Computed values

Crystal  Symmetry  Theory  Result
dibarium nitride  P-3m1  r2SCAN+rVV10  Ba 5p electron count per atom (filled states) 5.9; centre of gravity of the occupied Ba 5p states with respect to the Fermi energy -13.91 eV; N 2p electron count per atom (filled states) 4.7; centre of gravity of the occupied N 2p states with respect to the Fermi energy -2.08 eV
Cs5PdAs2  P6_3/mmc  r2SCAN+rVV10  closest Pd–As contact distance 2.44 Å; closest Cs–Pd contact distance 3.53 Å; closest Cs–As contact distance 3.57 Å
LiScHfO4  Imma  r2SCAN meta-GGA  electron effective mass along [010] 0.83 m_0; electron effective mass along a 0.86 m_0; electron mass parallel to the c-axis 0.88 m_0
Tl2USe2S2  Immm  r2SCAN+rVV10  mean atomic volume 27.7 Å3/atom
RuPt3  P4/nmm  r2SCAN meta-GGA  density of states at the Fermi level with spin-orbit coupling 1.22 per eV per atom; cohesive energy per atom with spin-orbit coupling (SOC) 5.40 eV atom⁻¹
DyErCl6  C2  r2SCAN+rVV10  closest Er–Cl contact distance 2.61 Å; closest Dy–Cl contact distance 2.64 Å
BaPdF5  P-1  r2SCAN meta-GGA  n-type DOS effective mass 8.7 m_0; conduction band effective density of states Nc at room temperature 6.4e+20 cm^-3; energy distance from the lowest conduction band to the next 0.02 eV; hole effective mass 3.6 m_0; valence band DOS mass 7.8 m_0; effective density of states in the valence band at room temperature 5.4e+20 cm^-3
TiMnRu2  Fm-3m  r2SCAN meta-GGA  d ln M/d ln V 0.70; incompressibility K 213 GPa
Mg3(OH)2F4  Pnnm  r2SCAN meta-GGA  heat of formation -2.95 eV atom⁻¹
TiAu4In  Pmmm  r2SCAN meta-GGA  site-projected magnetic moment of Ti 0.65 Bohr magnetons
TiPtZnAl  F-43m  r2SCAN meta-GGA  heat of formation -0.69 eV atom⁻¹
MnFe2Rh  I-4m2  r2SCAN meta-GGA  μ_0M_s 0.51 T; spin polarisation at the Fermi level -66 %
Y3Te2Se  C2/m  r2SCAN+rVV10  imaginary part of the interband dielectric function at 0.5 eV 68; imaginary part of the interband dielectric function at 0.75 eV 27; imaginary part of the interband dielectric function at 1 eV 22; imaginary part of the interband dielectric function at 1.25 eV 24; imaginary part of the interband dielectric function at 1.5 eV 12; imaginary part of the interband dielectric function at 2 eV 5.1
RbCu2HgCl6  P-1  r2SCAN+U+rVV10  heat of formation -1.02 eV atom⁻¹
Bi2PuO6  Immm  r2SCAN meta-GGA  μ_0M_s 0.22 T; spin polarisation at the Fermi level 30 %
Bi2SnS4  C2/m  r2SCAN+rVV10  average Bader volume of Bi 22.3 Å^3; average Bader volume of Sn 22.6 Å^3; average Bader volume of S 30.6 Å^3